Simulation summary

RPBE on rescaled r²SCAN geometries run on cubic titanium carbide in Fm-3m, decohesion between adjacent (211) planes, asymmetric termination, C outermost on one face and Ti on the other, the cut running through one atomic plane and dividing its atoms (remark: not checked against measurements; this cut was chosen for its relaxed work, and a flat one may break fewer bonds) finished: rigid W_sep (both faces together, unrelaxed) = 9.06 J m-2, maximum traction under rigid separation (estimated at the r2SCAN peak-traction opening) = 56.5 GPa
DFT (r2SCAN) run on SrTiO3 in Pm-3m, cleavage on the (110) plane, cubic perovskite structure, a cut that shares one atomic plane's atoms between the two sides, with O outermost on both sides (remark: not checked against measurements; in r2SCAN the structure is unstable, or nearly so, even before it's strained; this cut was chosen for its relaxed work, and a flat one may break fewer bonds) finished: rigid W_sep (both faces together, unrelaxed) = 4.77 J m-2, critical cleavage stress σc for rigid separation = 31.9 GPa, opening displacement at peak traction = 0.55 Å, unrelaxed work of separation per bond broken = 0.80 eV
r²SCAN+rVV10 on r²SCAN geometries run on tetragonal silica in P4_12_12, decohesion between adjacent (001) planes, α-cristobalite structure, cut between atomic planes 0.79 Å apart, with O outermost on both sides (remark: not checked against measurements) finished: rigid W_sep (both faces together, unrelaxed) = 6.25 J m-2, maximum traction under rigid separation (estimated at the r2SCAN peak-traction opening) = 49.6 GPa
r²SCAN+rVV10 on r²SCAN geometries run on AlN in P63mc, cleavage on the (11-22) plane, wurtzite structure, a corrugated cut whose sides interlock by 0.31 Å, with Al outermost on one side and N on the other (remark: not checked against measurements; may depend on the slab's thickness; this cut was chosen for its relaxed work, and a flat one may break fewer bonds) finished: rigid W_sep (both faces together, unrelaxed) = 9.27 J m-2